Simulation summary

crystal; space group; case; functional; remark; result
MoW2Ru3Ni6; C2/m; -; r2SCAN; -; "density 12.42 g/cm³; mean distance to the nearest neighbour 2.563 Å; lattice constant a 9.141 Å; lattice constant b 5.138 Å; lattice constant c 6.376 Å; β of the conventional cell 92.19 °"
trigonal Co4S3OCl4; P3m1, No. 156; -; HSE06; doubtful: it includes the strain energy of another functional's geometry; formation energy -0.66 eV per atom
trigonal strontium aluminosilicate (SrAl2Si2O8); P-3, No. 147; using the BaAl2Si2O8 cell parameters; r2SCAN0; -; theoretical band gap 7.55 eV
trigonal WTa2V3C3; P3m1, No. 156; -; PET-OMat-S (machine-learned potential); -; volume 12.2 Å³ per atom
rhombohedral LuAlCO; R-3m, No. 166; -; HSE06; -; formation energy -1.79 eV per atom
tetragonal Hf4IrAu; P4/mmm, No. 123; -; PET-OMat-S (machine-learned potential); -; "elastic constant C44 82.66 GPa; Poisson's ratio (Hill average) 0.323; longitudinal speed of sound in a polycrystal 3.817 km/s; transverse speed of sound in a polycrystal 1.952 km/s; elastic Debye temperature 240.8 K"
tetragonal CaCd2GeSi; I4mm, No. 107; -; r2SCAN+D3(BJ)-ATM; -; volume 21.8 Å³ per atom
hexagonal Ti4ZnInO2; P-6m2, No. 187; under biaxial strain of -2.4% in the (10-10) plane; PBEsol+DMFT; -; "largest lasting moment of a d shell in the paramagnet 0.196 μB; largest instantaneous moment of a d shell 1.637 μB; mass enhancement of the quasiparticles 1.275"
monoclinic Rb2SrCd2S4; C2/m, No. 12; under biaxial strain of -2% in the (001) plane; PBEsol; -; theoretical smallest direct gap 1.785 eV
hexagonal BaSrMg4Ag6; P6/mmm, No. 191; under biaxial strain of +1.5% in the (10-10) plane; PBEsol; -; theoretical band gap 0.00 eV
Rb2MnI4; I4/mmm; -2.25% biaxial strain in the (001) plane; HSE06; -; theoretical band gap 3.57 eV
CaSnF6; P312; -; HSE06; -; theoretical band gap 8.02 eV